Simulation summary

MnTi₂S₆ in P-3m1, no. 164
functional: r²SCAN+rVV10
remark: the magnetic order is undecided
magnetic moment per atom: 0.33 μB/atom

NaMoSi₂O₆ in C2/c, no. 15
functional: r2SCAN
average volume per atom: 11.1 Å³/atom

Pt₂ThO₄ in I4₁/a, no. 88
functional: HSE06
calculated energy band gap: 1.91 eV

KCuPtSe₃ in Cmcm, no. 63
functional: PBE
average volume per atom: 23.9 Å³/atom

NiZrS₂ in C2/m, no. 12
functional: r²SCAN+rVV10
E_form: -1.35 eV atom⁻¹

NaCu₃I₄ in P-43m, no. 215
functional: r²SCAN+rVV10
calculated energy band gap: 1.80 eV

K₂FeTcO₆ in Fm-3m, no. 225
functional: r²SCAN+U
E_form: -1.75 eV atom⁻¹

CeZnF₆ in R-3, no. 148
functional: r²SCAN+U
density: 4.28 g/cm^3
energy above the lowest-energy combination of other phases: 40 meV atom⁻¹

TiMnH₄ in R-3m, no. 166
functional: r2SCAN
E_form: -0.30 eV atom⁻¹

Ag3Cu2F7 in Cmmm
functional: r2SCAN
magnetic moment per atom: 0.00 μB/atom

TlBa2O3Br in P63/mmc
functional: r2SCAN
E_form: -2.14 eV atom⁻¹

LuFeO₃ in Fddd, no. 70
functional: r²SCAN+U
magnetic moment per atom: 0.00 μB/atom
measured: LuFeO3 (orthoferrite, Pnma): saturation moment per atom = 0.0108 μB (in a saturating field, weak ferromagnetic moment of canted antiferromagnet)

Tm₂Ir₃PtB₄ in C2, no. 5
functional: PBE
B0: 190 GPa

Ir₂ReO₆ in P4₂/mnm, no. 136
functional: r2SCAN
density: 11.40 g/cm^3
DOS at EF: 0.21 per eV per atom

NbCl₅ in P-1, no. 2
functional: r2SCAN
density: 2.63 g/cm^3
energy above the lowest-energy combination of other phases: -204 meV atom⁻¹
cohesive energy: 3.67 eV atom⁻¹
measured: NbCl5 (C2/m): density = 2.75 g/cm³ (298 K)

Li₁₀Be₂O₇ in P-1, no. 2
functional: PBE
density: 2.08 g/cm^3
cohesive energy: 4.40 eV atom⁻¹